{"compound": "ordered ZnSe0.8S0.2", "space_group": "I-4", "method": "r²SCAN+rVV10", "crystallographic density Dx [g/cm³]": 5.15, "decomposition energy (negative if stable) [meV/atom]": 3, "atomization energy per atom [eV/atom]": 3.08}